With PBE0-D3(BJ)/SMD//B3LYP-D4, we obtain for the aqueous cleavage of the Si-N bond of Si(NH2)3-N(SiH3)2 (a cluster model of silicon nitride) by acid hydrolysis with H3O⁺ (3 further explicit waters, etchant at 1 mol/L, associative path) (remark: this method missed its lab check; the change with temperature is unreliable; probably overstates the barrier, as another protonated group would leave first; ωB97M-V's Si-N barriers are far below those from measured etch rates) a log10 of the pseudo-first-order Eyring rate constant per bond in s⁻¹ at 80 °C and 1 mol/L etchant of 1.7 and a log10 of the pseudo-first-order Eyring rate constant per bond in s⁻¹ at 160 °C and 1 mol/L etchant of 3.5.
With r2SCAN-D4/SMD//B3LYP-D4, we obtain for the attack of HF₂⁻, accompanied by NH₄⁺, that cleaves the Ta–O bond of TaO(OH)₂-OTaO(OH)₂ (a molecular model of Ta₂O₅) in water (1 M pre-complexed etchant, +3 explicit H2O, new metal-ligand bond forms first) (remark: this method missed its lab check; the change with temperature is unreliable; rough, as its top isn't a saddle; the metal has fewer neighbors than in many solids, so may react far more easily than its film; the metal may hold too few waters; ωB97M-V's barriers on metals are below measured ones; forms with a further bridge, which can be much lower, were left out) a log10(k_Eyring/s⁻¹) per bond at 80 °C with 1 mol/L pre-associated etchant of 2.9.
With r2SCAN-D4/SMD//B3LYP-D4, we obtain for aqueous Si-O scission with HF₂⁻ as the etching species (Si(OH)₃-OSiH₃ cluster for SiO₂) (no further explicit waters, etchant at 1 mol/L, associative path) (remark: this method missed its lab check; the change with temperature is unreliable; with so few waters the separated reactants lie too high, so the etchant seems too reactive) a log10 of the pseudo-first-order Eyring rate constant per bond in s⁻¹ at 80 °C and 1 mol/L etchant of 7.3.
Calculations on the scission of the Si-N bond of SiF₃-NH₂ (a Si3N4 model cluster) by HF₂⁻ in aqueous solution (3 additional explicit H₂O, etchant at 1 mol L⁻¹, associative reaction path) with LC-ωPBE-D3(BJ)/SMD//B3LYP-D4 (remark: this method missed its lab check; the change with temperature is unreliable; another path, with a much lower barrier, may be taken instead; ωB97M-V's Si-N barriers are far below those from measured etch rates) yield a log10 of the pseudo-first-order Eyring rate constant per bond in s⁻¹ at 80 °C and 1 mol/L etchant of 5.0.
Calculations on HCl-mediated Si–O bond scission in the SiO₂ model cluster Si(OH)₂F-OSi(OH)₃ in water (extra explicit H2O: 3, etchant: 1 mol/L, preassociated, mechanism: associative) with LC-ωPBE-D3(BJ)/SMD//B3LYP-D4 (remark: this method missed its lab check; the change with temperature is unreliable) yield a log10(k_Eyring/s⁻¹) per bond at 80 °C with 1 mol/L pre-associated etchant of -1.1.
With r2SCAN-D4/SMD//B3LYP-D4, we obtain for aqueous Si-Ge scission with OH⁻ as the etching species (SiH(GeH₃)F-GeH₃ cluster for SiGe) (3 additional explicit H₂O, etchant at 1 mol L⁻¹, associative reaction path) (remark: this method missed its lab check; the change with temperature is unreliable; rough, as its top isn't a saddle; ωB97M-V's barriers for Ge and SiGe are far above those from measured etch rates) a log10 of the pseudo-first-order Eyring rate constant per bond in s⁻¹ at 80 °C and 1 mol/L etchant of 6.0.
Calculations on the aqueous cleavage of the Sn-O bond of Sn(OH)3-OGa(OH)2(H2O) (a cluster model of an oxide of In, Ga, Zn or Sn, such as IGZO or ITO) by oxalic acid (3 added explicit waters, c(etchant) = 1 mol/L, via initial addition of the new group to the metal) with r2SCAN-D4/SMD//B3LYP-D4 (remark: this method missed its lab check; the change with temperature is unreliable; the metal has fewer neighbors than in many solids, so may react far more easily than its film; the metal may hold too few waters; ωB97M-V's barriers on metals are below measured ones; forms with a further bridge, which can be much lower, were left out) yield a log10 of the pseudo-first-order Eyring rate constant per bond in s⁻¹ at 80 °C and 1 mol/L etchant of 5.0.
Calculations on neutral Ga–N bond hydrolysis in Ga(OH)₂(H₂O)–NH₂ (GaN cluster model) in water (hydrolysis pathway, in pure water, 3 extra water molecules treated explicitly) with LC-ωPBE-D3(BJ)/SMD//B3LYP-D4 (remark: this method missed its lab check; the change with temperature is unreliable; the metal has fewer neighbors than in many solids, so may react far more easily than its film; the metal may hold too few waters; ωB97M-V's barriers on metals are below measured ones) yield a base-10 logarithm of the per-bond Eyring rate (s⁻¹) in neat water at 80 °C of 3.5 and a base-10 logarithm of the per-bond Eyring rate (s⁻¹) in neat water at 160 °C of 3.8.